DFT results

formula; space group; case; functional; remark; formation energy of a pair of neighbouring anti-site defects [eV]
NaIr2P2; I4/mmm, no. 139; Ir and Na on each other's sites, charge: 0; r2SCAN; ends as another defect, in which an exchanged atom lies far from the site that it was given; 4.46
rhombohedral BiFeO3; R3c; Bi and Fe on each other's sites, charge: 0; r2SCAN+U; -; 3.12
NbPd9Cu2; P4/mmm, no. 123; Cu and Nb on each other's sites, charge: 0; r2SCAN; -; -0.27
Fe2(HPO3)3 (ferric phosphite); P63/m, no. 176; H and O on each other's sites, charge: 0; r2SCAN+U; -; 1.41
reidite (ZrSiO4); I41/a; Si and Zr on each other's sites, charge: 0; r2SCAN; ends as another defect, in which an exchanged atom lies far from the site that it was given; 4.09
D019 Fe3Ge; P63/mmc; Fe and Ge on each other's sites, charge: 0; r2SCAN; -; 1.61
Ti3Pt5; Ibam, no. 72; Pt and Ti on each other's sites, charge: 0; r2SCAN; -; 1.56
Y2V2O7; Fd-3m, no. 227; V and Y on each other's sites, charge: 0; r2SCAN+U; -; 2.20
AsTe; Fm-3m, no. 225; As and Te on each other's sites, charge: 0; r2SCAN+rVV10; -; 0.15
Ta6C3N; R3, no. 146; C and N on each other's sites, charge: 0; r2SCAN; -; 0.01
CoTi2O2(PO4)2; P21/c, no. 14; Co and Ti on each other's sites, charge: 0; r2SCAN+U; -; 1.70
TiCu2; Cmcm, no. 63; Cu and Ti on each other's sites, charge: 0; r2SCAN; -; 1.40
HgCd7Te8; F-43m; Cd and Hg on each other's sites, charge: 0; r2SCAN+rVV10; -; 0.00
Ca3Gd4O9; R3, no. 146; Ca and Gd on each other's sites, charge: 0; r2SCAN; Another defect let the crystal relax to a form that is 2 meV per atom lower, so the crystal is unstable at 0 K, and these numbers are for the undistorted form; 0.05
La4O4Se2S; Amm2; O and S on each other's sites, charge: 0; r2SCAN; ends as another defect, in which an exchanged atom lies far from the site that it was given; 2.91
Ba3Ge4; Cmmm, no. 65; Ba and Ge on each other's sites, charge: 0; r2SCAN; ends as another defect, in which an exchanged atom lies far from the site that it was given; 2.63
Ti3Cu4; I4/mmm, no. 139; Cu and Ti on each other's sites, charge: 0; r2SCAN; -; 1.72
PrZn11; I41/amd; Pr and Zn on each other's sites, charge: 0; r2SCAN; ends as another defect, in which an exchanged atom lies far from the site that it was given; 3.55
BeP2 (beryllium diphosphide); C2/c, no. 15; Be and P on each other's sites, charge: 0; r2SCAN; -; 3.00
Ru2Ge3; P-4c2; Ge and Ru on each other's sites, charge: 0; r2SCAN; -; 4.64
Hf6NiGa2; P-62m, no. 189; Ga and Ni on each other's sites, charge: 0; r2SCAN; -; 1.26
CsCl-type RhZn; -; Rh and Zn on each other's sites, charge: 0; r2SCAN; -; 1.32
LaPdGa; Pnma, no. 62; Ga and Pd on each other's sites, charge: 0; r2SCAN; -; 0.52
Zr3Al2O; P4132; Al and Zr on each other's sites, charge: 0; r2SCAN; -; 2.97